The V_N–C complex in TiAlN2 (I4_1/amd, #141) (C with 3 Al and 3 Ti neighbors) was studied in r2SCAN+rVV10 on rescaled r2SCAN geometries (remark: not checked against measurements), where its binding energy of interstitial carbon to the vacancy excluding ZPE (positive for attraction) equals 6.85 eV and its Eb(C–vacancy) for interstitial C (positive = bound, incl. r²SCAN ZPE) equals 6.88 eV.
Within PBEsol on rescaled r2SCAN geometries, the V_Ru–C complex in RuO2 (P4_2/mnm, #136) (C coordinated by 3 O) (remark: not checked against measurements; run without spin, though r2SCAN would give the crystal moments) is found to have a binding energy of interstitial carbon to the vacancy excluding ZPE (positive for attraction) of 4.08 eV and an Eb(C–vacancy) for interstitial C (positive = bound, incl. r²SCAN ZPE) of 4.08 eV.
The V_Ta–C complex in Ta5N6 (P6_3/mcm, #193) (the lowest of the inequivalent Ta sites, C next to 1 N, host N/Ta displaced off the lattice sites) was studied in r2SCAN+rVV10 on rescaled r2SCAN geometries (remark: not checked against measurements; the real crystal is probably full of vacancies, unlike this ideal one; a site further from the vacancy may bind it more), where its binding energy of interstitial carbon to the vacancy excluding ZPE (positive for attraction) equals -0.24 eV and its Eb(C–vacancy) for interstitial C (positive = bound, incl. r²SCAN ZPE) equals -0.24 eV.